Calculated properties

With r2SCAN on r2SCAN+rVV10 geometries, we obtain for a Cl atom (bonded to Ti, and to Ga of the surface) of intact adsorbed TiCl4 on clean amorphous InGaZnO4 surface (surface coverage 0.86 nm⁻²) (remark: one small patch, and a learned potential made the glass) a ground-state Bader charge of Cl of -0.56 e, a Cl Bader charge (core-hole state, incl. hole charge) of 0.06 e and a gain in QTAIM electron population of the adsorbate due to the core hole (exaggerates the charge transfer) of 0.23.